Computed values

We ran HSE06+D3 on CuAuAl2Te4 (I-4) and found that its total magnetic moment per atom is 0.00 μ_B/atom.

We ran r²SCAN+U on AlCrF6 (P312) (remark: the magnetic order is undecided) and found that its total magnetic moment per atom is 0.38 μ_B/atom.

We ran r2SCAN meta-GGA on Ga2GeO5 (P2/m) and found that its total magnetic moment per atom is 0.00 μ_B/atom.

When CuNi6O12 (I-4m2) is calculated with r2SCAN meta-GGA, the total magnetic moment per atom is 0.05 μ_B/atom.

When TiCrRe2 (Fm-3m) is calculated with r2SCAN meta-GGA, the total magnetic moment per atom is 0.00 μ_B/atom.

We ran HSE06 hybrid DFT on Ti2TeO6 (Pbcn) and found that its total magnetic moment per atom is 0.00 μ_B/atom.

We ran r²SCAN+U+rVV10 on KCoO2 (I-42d) and found that its total magnetic moment per atom is 0.00 μ_B/atom.

We ran r²SCAN+rVV10 on Li4In3AlGe4 (P-43m) and found that its total magnetic moment per atom is 0.00 μ_B/atom.

We ran r2SCAN meta-GGA on AuGe (Cmcm) and found that its total magnetic moment per atom is 0.00 μ_B/atom.

When PrCd3P3 (P63/mmc) is calculated with r2SCAN meta-GGA (remark: 4f moments left out), the total magnetic moment per atom is 0.00 μ_B/atom.

We ran r²SCAN+rVV10 on SnSe (R3m) and found that its total magnetic moment per atom is 0.00 μ_B/atom.

We ran r²SCAN+rVV10 on Na2BaNb4O8 (P63/mmc) and found that its total magnetic moment per atom is 0.00 μ_B/atom.

We ran r2SCAN meta-GGA on GeMoO4 (Cmmm) and found that its total magnetic moment per atom is 0.00 μ_B/atom.

When Li3MgB6C6 (P-31m) is calculated with r2SCAN meta-GGA, the total magnetic moment per atom is 0.00 μ_B/atom.

We ran r2SCAN meta-GGA on BaIr2BeB (I4mm) and found that its total magnetic moment per atom is 0.00 μ_B/atom.

We ran r2SCAN meta-GGA on Ra2Ni2Cu (P-3m1) and found that its total magnetic moment per atom is 0.00 μ_B/atom.